Calculated properties

## B3O9Sr3Y in R-3, no. 148, P_{i} center
DFT-r2SCAN results
volume that one added P atom takes up: 35.8 Å³
change of the cell's net moment with one P atom added: 1 μB

## Bi4O9Zn in P2/c, no. 13
DFT-r2SCAN results
density: 8.60 g/cm³
energy above competing phases: 64 meV/atom
cohesive energy: 3.67 eV/atom

## Ca2O3V in C2/m, no. 12
r²SCAN+U results
net magnetic moment: 0.00 μB/atom

## C3Si2Ti5 MAX phase
DFT-PBEsol results
bulk modulus: 189 GPa